crystal; system; theory; remark; effective coordination number of S; mean bond length of S [Å]
tetragonal (P42/nmc) Hf0.5Zr0.5O2 with S on 6.25% of the anion sites; stress-free, one quasi-random Hf16Zr16O60S4 cell; r²SCAN+rVV10; the tetragonal cell is distorted, and is tetragonal only on average; 3.8; 2.564
polar orthorhombic (Pca21) Hf0.5Zr0.5O2 with S on 3.12% of the anion sites; fully relaxed Hf16Zr16O62S2 supercell, one special quasi-random structure; r²SCAN+rVV10; -; 3.4; 2.479